With r2SCAN+rVV10, we obtain for the etch step (*Si)2Si(OH)2 + H2O(g) + H2O(g) → (*Si)Si(OH)3 + *SiH + H2O(g) (H2O breaking the Si-Si back bond, with a second H2O as the proton's relay; once the site has reacted with 1 H2O) on (2×1) Si(100) with H on every dimer atom, one each (1.18 nm² cell) an interatomic Si-O distance in the activated complex (bond made by the reaction) of 1.67 Å, an interatomic O-H distance in the activated complex (bond made by the reaction) of 1.03 Å, an interatomic Si-H distance in the activated complex (bond made by the reaction) of 2.47 Å, an O-H interatomic distance at the saddle point, shorter of two bonds the reaction breaks of 1.01 Å, an O-H interatomic distance at the saddle point, longer of two bonds the reaction breaks of 1.52 Å and a r‡(Si-Si), bond cleaved in the reaction of 3.66 Å.
With r2SCAN+rVV10, we obtain for the etch step (*O)3SiF + H2O(g) → (*O)2SiF(OH) + *OH (H2O breaking the Si-O back bond) on amorphous SiO2 (4.1 OH/nm²) (at a site where one Si atom starts bonded to F at 1.58, O at 1.60, O at 1.61, O at 1.64 Å, 1.45 nm² cell) (remark: one patch of a glass that a learned potential made; one site of one small amorphous model; the reference surface relaxed to a lower form; the surface is metastable, as it has a lower form) an interatomic Si-O distance in the activated complex (bond made by the reaction) of 1.74 Å, an interatomic O-H distance in the activated complex (bond made by the reaction) of 1.85 Å, an O-H separation at the saddle point (bond broken in the reaction) of 0.98 Å, a Si-O separation at the saddle point (bond broken in the reaction) of 2.22 Å and a lower bound for the TS imaginary mode (magnitude) of 187 cm⁻¹.
Calculations on the etch step (*N)2Si(OH)2 + H2O(g) → (*N)Si(OH)3 + *NH (H2O breaking the Si-N back bond; once the site has reacted with 1 H2O; the site also has a dative bond to *NH2) on β-Si3N4(0001) with surface densities of 6.0 NH2/nm² and 6.0 NH/nm² (1.50 nm² cell) with r2SCAN+rVV10 yield an interatomic Si-O distance in the activated complex (bond made by the reaction) of 1.91 Å, an interatomic N-H distance in the activated complex (bond made by the reaction) of 1.60 Å, an O-H separation at the saddle point (bond broken in the reaction) of 1.05 Å, a Si-N separation at the saddle point (bond broken in the reaction) of 2.48 Å and a lower bound for the TS imaginary mode (magnitude) of 245 cm⁻¹.
Calculations on the etch step (*GeH)(*Si)2SiH + H2O(g) → (*Si)2SiH(OH) + *GeH2 (H2O breaking the Si-Ge dimer bond) on (100)-oriented Si0.5Ge0.5 with a 2×1 surface whose dimer atoms each carry one H (at the Si that starts bonded to H at 1.49, Si at 2.35, Si at 2.36 and Ge at 2.46 Å, whose 2.46 Å bond breaks, 1.22 nm² cell) with r2SCAN+rVV10 (remark: one random arrangement of the alloy) yield a Si-O distance at the transition state (a bond that the reaction forms) of 1.94 Å, a Ge-H distance at the transition state (a bond that the reaction forms) of 2.37 Å, a scissile O–H bond length in the transition structure of 0.99 Å and a scissile Si–Ge bond length in the transition structure of 3.02 Å.